| Crystal | Space group | Case | Theory | Result |
|---|---|---|---|---|
| cubic NaBaTiBiO6 | F-43m | biaxial ε∥ = +0.5%, (001) plane | HSE | volume per atom 13 A^3/atom |
| trigonal InAlPSb | P3m1 | - | r²SCAN | a-axis lattice constant 4.217 Å; unit-cell edge length c 7.077 Å; mass density 4.487 g/cm^3; mean nearest-neighbor separation 2.564 Å |